Calculated properties

Mobile holes (h⁺) in monoclinic Ba₂Zn₂P₂O (space group #12) was studied in r²SCAN + SOC (remark: The undoped crystal's own electrons and holes change the coefficient by 10 μV/K or more up to 10¹⁸ per cm³ at 900 K, and the second set's often at heavier doping and lower temperature too. Those values hang on the gap, and on giving electrons and holes the same relaxation time. r2SCAN usually makes a gap too narrow. HSE06 gives these bands a gap of 1.61 eV), where its thermopower at 900 K for a doping level of 1e+18 cm⁻³ equals 725 μV K⁻¹, its thermopower at 900 K for a doping level of 1e+19 cm⁻³ equals 543 μV K⁻¹, its thermopower at 900 K for a doping level of 1e+20 cm⁻³ equals 347 μV K⁻¹ and its thermopower at 900 K for a doping level of 1e+21 cm⁻³ equals 159 μV K⁻¹. Within r²SCAN + SOC, conduction electrons in rhombohedral HfNb(PO₄)₃ (space group #161) is found to have a thermopower at 900 K for a doping level of 1e+18 cm⁻³ of -782 μV K⁻¹, a thermopower at 900 K for a doping level of 1e+19 cm⁻³ of -583 μV K⁻¹, a thermopower at 900 K for a doping level of 1e+20 cm⁻³ of -384 μV K⁻¹ and a thermopower at 900 K for a doping level of 1e+21 cm⁻³ of -182 μV K⁻¹. Mobile holes (h⁺) in antiperovskite Ho₃AlC was studied in HSE06, where its thermopower at 900 K for a doping level of 1e+18 cm⁻³ equals -24 μV K⁻¹, its thermopower at 900 K for a doping level of 1e+19 cm⁻³ equals -23 μV K⁻¹, its thermopower at 900 K for a doping level of 1e+20 cm⁻³ equals -8 μV K⁻¹ and its thermopower at 900 K for a doping level of 1e+21 cm⁻³ equals 89 μV K⁻¹. Electrons in GaAl2Sb3 (space group Cc) was studied in r²SCAN + SOC (remark: The undoped crystal's own electrons and holes change the coefficient by 10 μV/K or more up to 10¹⁸ per cm³ at 900 K, and the second set's often at heavier doping and lower temperature too. Those values hang on the gap, and on giving electrons and holes the same relaxation time. r2SCAN usually makes a gap too narrow. HSE06 gives these bands a gap of 1.35 eV), where its thermopower at 900 K for a doping level of 1e+18 cm⁻³ equals -672 μV K⁻¹, its thermopower at 900 K for a doping level of 1e+19 cm⁻³ equals -496 μV K⁻¹, its thermopower at 900 K for a doping level of 1e+20 cm⁻³ equals -300 μV K⁻¹ and its thermopower at 900 K for a doping level of 1e+21 cm⁻³ equals -125 μV K⁻¹.